Simulation summary

When GaAlCuS3Br (space group Cm, No. 8) is calculated with DFT (PBEsol) (remark: doubtful), the directionally averaged hole effective mass (harmonic mean) is 0.934 mₑ.
We ran DFT (PBEsol) on Ga2S2Te (space group Cc) and found that its directionally averaged hole effective mass (harmonic mean) is 0.549 mₑ, its G_VRH is 17.83 GPa, its Hill-averaged Young's modulus is 44.10 GPa, its Poisson's ratio νH in the Hill approximation is 0.237 and its polycrystalline longitudinal sound velocity is 3.438 km/s.
We ran r2SCAN+D4 on ordered Cd0.5Hg0.5S0.75Te0.25 (space group Pc, No. 7) and found that its directionally averaged hole effective mass (harmonic mean) is 0.219 mₑ and its E_mix (ref. Hg4S3Te and Cd4S3Te, both Pmn21) is 3.494 meV atom⁻¹.
When SnPb3SeS3 (space group Cm, No. 8) is calculated with r2SCAN+rVV10 (remark: doubtful: the gap is so narrow that the bands may be inverted), the directionally averaged hole effective mass (harmonic mean) is 0.103 mₑ.